At the HSE06 on r2SCAN geometries level, an O atom (bonded to 3 In; 2.88 Å from the defect) at an O vacancy holding one H (charge +1; as H on metal; the missing O was bonded to 1 In and 3 Zn; nearest metals Zn at 2.0 Å, In at 2.2 Å, Zn at 2.3 Å, In at 3.0 Å and Zn at 3.1 Å) in indium zinc oxide (amorphous, 1 In per 1 Zn) (remark: such values missed their lab check; a learned potential made the glass; includes a lasting rearrangement of the glass) shows an electric quadrupole coupling constant C_Q of the O-17 nucleus of 2.74 MHz. At the r²SCAN level, Pt on Si's site next to S on Si's site in diamond cubic Si (Fd-3m) (net spin 1 μB at charge -1 and 0 μB at charge -2, in a metastable form at charge -1) (remark: it has rearranged away from the named sites; one charge is never the lowest (negative U); this method missed its lab check) shows a charge-state transition level (-/2-) referenced to the VBM of 0.20 eV and a charge-state transition level (-/2-) under the CBM of 0.57 eV.